r2SCAN run on Sc₂ZnS (Cmcm, No. 63) finished: shear modulus = 51.1 GPa, Young's modulus = 129 GPa, Poisson ratio = 0.27, density = 4.21 g/cm³, hydrostatic bulk modulus = 91.4 GPa, universal anisotropy index = 1.5
r²SCAN+rVV10 run on TiSbS₄ (C2/m, No. 12) finished: shear modulus = 24.4 GPa, Young's modulus = 60.1 GPa, Poisson ratio = 0.23, density = 3.80 g/cm³, hydrostatic bulk modulus = 26.9 GPa, universal anisotropy index = 5.0
r2SCAN run on HoNi₄Cd (F4̄3m, No. 216) finished: shear modulus = 70.0 GPa, Young's modulus = 182 GPa, Poisson ratio = 0.30, density = 10.2 g/cm³, hydrostatic bulk modulus = 149 GPa, universal anisotropy index = 0.11
r²SCAN+rVV10 run on C₄H₂₂Cl₃NdO₁₀ (P1̄, No. 2) finished: shear modulus = 11.2 GPa, Young's modulus = 29.8 GPa, Poisson ratio = 0.32, density = 2.16 g/cm³, hydrostatic bulk modulus = 26.9 GPa, universal anisotropy index = 0.80
r2SCAN run on Mg4IrAu3 (P4/mmm) finished: shear modulus = 46.5 GPa, Young's modulus = 122 GPa, Poisson ratio = 0.31, density = 10.9 g/cm³, hydrostatic bulk modulus = 105 GPa, universal anisotropy index = 1.1
r²SCAN+rVV10 run on C20H26CoF8N4O10 (P-1) finished: shear modulus = 6.8 GPa, Young's modulus = 18.1 GPa, Poisson ratio = 0.33, density = 1.75 g/cm³, hydrostatic bulk modulus = 15.7 GPa, universal anisotropy index = 2.7
r²SCAN+U run on calcite-type vanadium(III) borate finished: shear modulus = 96.4 GPa, Young's modulus = 250 GPa, Poisson ratio = 0.30, density = 4.05 g/cm³, hydrostatic bulk modulus = 198 GPa, universal anisotropy index = 0.31
r2SCAN run on Sc₃HfZn₄ (P4/mmm, No. 123) finished: shear modulus = 50.8 GPa, Young's modulus = 128 GPa, Poisson ratio = 0.27, density = 6.54 g/cm³, hydrostatic bulk modulus = 91.5 GPa, universal anisotropy index = 1.6